Ba4Sb2O9 (P63/m) by r2SCAN meta-GGA -> incompressibility 80 GPa
Co4FeZr (F-43m) by r2SCAN meta-GGA -> incompressibility 183 GPa
In3Ir2MgCa2 (Cm) by r2SCAN meta-GGA -> incompressibility 68 GPa
CrSr2BaO5 (I4/mcm) by r2SCAN+U -> incompressibility 87 GPa
IrSnCuS4 (Imma) by r2SCAN meta-GGA -> incompressibility 96 GPa
GaCu2TbSr2O7 (Ima2) by r2SCAN meta-GGA -> incompressibility 127 GPa
PdCa2H6 (I4/mmm) by r2SCAN meta-GGA -> incompressibility 67 GPa
V2AuO6 (P-1) by r2SCAN+U -> incompressibility 43 GPa
CrCl2 (Pnnm) by r2SCAN+U -> incompressibility 21 GPa
NaGdFeH6 (F-43m) by r2SCAN meta-GGA -> incompressibility 73 GPa
CaSc4Pt5 (P4/mmm) by r2SCAN meta-GGA -> incompressibility 124 GPa
TaNiAu (Imm2) by r2SCAN meta-GGA -> incompressibility 219 GPa